Calculated properties

At the r2SCAN molecular dynamics level, one impact of a neutral 25 eV He atom on H-Si(100)(2×1) with one Si-H bond on each dimer atom (incident along the normal, on a line that passes 1.92 Å from Si 1.2 Å below the top and 0.14 Å from Si 2.5 Å below the top, slab at 0 K, depths below the host's highest atom, negative above it) (remark: the pseudopotentials make the closest collision's repulsion too low; one trajectory, not a mean) shows a gain in potential energy (at 76.1 fs) of 8.40 eV.